First-principles data

| Formula | Symmetry | System | Theory | Remark | Result |
|---|---|---|---|---|---|
| cubic yttrium sesquioxide | - | Co substitutional on Y (Co(Y)), charge -2, spin 1, on the Y site with 6 O at a mean 2.28 Å, about C1 symmetry, nucleus: Co with 3 O at 2.01 to 2.09 Å, part of the defect and with the most spin | r²SCAN on HSE06 geometries | - | Voronoi spin population of the atom 2.045 electrons |
| 4H-carborundum | P6_3mc | vacancy–S defect pair (V(Si)–S(C)), 4H polytype, charge -1, spin 1/2, on the hexagonal site of C and the quasi-cubic site of Si, about C1 symmetry, nucleus: Si with 4 C at 1.85 to 1.89 Å, 1.85 Å from the atom with the most spin | r²SCAN on HSE06 geometries | - | Voronoi spin population of the atom 0.012 electrons |
| monoclinic hafnium(IV) oxide | P2_1/c | N–La defect pair (N(O)–La(Hf)), charge -1, spin 1/2, on the O site with 4 Hf at a mean 2.20 Å, about C1 symmetry, nucleus: Hf with 6 O at 2.04 to 2.29 Å and 1 N at 2.22 Å, 2.22 Å from the atom with the most spin | DD-PBE0 on HSE06 geometries | this charge is never the stable one | Voronoi spin population of the atom -0.003 electrons |
| zinc blende indium monophosphide | F-43m | vacancy–P defect pair (V(In)–P(In)), charge 0, spin 1/2, about Cs symmetry, nucleus: In with 4 P at 2.55 to 2.58 Å, 2.55 Å from the atom with the most spin, mean of 2 alike | r²SCAN on HSE06 geometries | a lower, rearranged state exists | Voronoi spin population of the atom 0.003 electrons |
| cubic diamond (carbon) | - | H–Mg defect pair (H(i)–Mg(C)), charge +1, spin 1, about C3v symmetry, nucleus: C with 4 C at 1.50 to 1.60 Å and 1 Mg at 1.99 Å, 1.53 Å from the atom with the most spin, mean of 3 alike | r²SCAN on HSE06 geometries | - | Voronoi spin population of the atom 0.004 electrons |
| zircon (ZrSiO4) | - | F–Al defect pair (F(O)–Al(Si)), charge -1, spin 1/2, about Cs symmetry, nucleus: Al with 3 O at 1.70 to 1.71 Å and 1 F at 1.74 Å, part of the defect, 3.86 Å from the atom with the most spin | DD-PBE0 on HSE06 geometries | - | Voronoi spin population of the atom 0.001 electrons |
| zinc-blende GaAs | F-43m | Si on Ga's site next to a vacancy of Ga, charge 0, spin 1, about C1 symmetry, nucleus: As with 1 Si at 2.36 Å and 2 Ga at 2.46 to 2.48 Å, 3.9 Å from the atom with the most spin | DFT-HSE06 | the ground state is unsure | Voronoi spin population of the atom 0.054 electrons; site-projected net spin of s character (PAW sphere) 0.005 electrons; PAW-sphere p spin population of the atom 0.025 electrons; d-projected spin magnetization within the atom's PAW sphere 0.001 electrons |
| hexagonal La2O3 | P-3m1 | Hf on La's site next to a vacancy of La, charge -3, spin 1/2, about C1 symmetry, nucleus: La with 7 O at 2.38 to 2.82 Å, with the most spin | PBEsol on HSE06 geometries | not fully relaxed; probably depends on the cell's size | Voronoi spin population of the atom 0.099 electrons |
| diamond cubic Si | Fd-3m | interstitial Re, charge 0, spin 1/2, about D2 symmetry, nucleus: Si with 4 Si at 2.35 to 2.39 Å and 1 Re at 2.72 Å, 2.72 Å from the atom with the most spin, mean of 2 alike, the lower in axial coupling's size of 2 such | DD-PBE0 on HSE06 geometries | - | Voronoi spin population of the atom 0.008 electrons |
| hafnium zirconate | Pc | C–Al defect pair (C(O)–Al(Zr)), polar orthorhombic phase, Hf and Zr in alternate (001) planes, charge 0, spin 1/2, on the O site with 1 Hf and 2 Zr at a mean 2.11 Å, about C1 symmetry, nucleus: Hf with 7 O at 2.09 to 2.24 Å, 3.11 Å from the atom with the most spin | PBEsol on HSE06 geometries | - | Voronoi spin population of the atom 0.010 electrons |
| antiferrodistortive strontium titanium trioxide | - | H–Al defect pair (H(i)–Al(Ti)), charge +1, spin 1/2, about C1 symmetry, nucleus: Sr with 1 H at 2.44 Å and 11 O at 2.54 to 2.87 Å, 2.85 Å from the atom with the most spin | DD-PBE0 on HSE06 geometries | some of the distortion may be the host's own | Voronoi spin population of the atom -0.004 electrons |
| baddeleyite (zirconium(IV) oxide) | - | N–Cl defect pair (N(O)–Cl(O)), charge +1, spin 1/2, on the O site with 3 Zr at a mean 2.09 Å and the O site with 3 Zr at a mean 2.09 Å, about C1 symmetry, nucleus: Zr with 5 O at 2.04 to 2.24 Å, 1 N at 2.16 Å and 1 Cl at 2.63 Å, 2.16 Å from the atom with the most spin | PBEsol on HSE06 geometries | this charge is never the stable one | Voronoi spin population of the atom -0.005 electrons |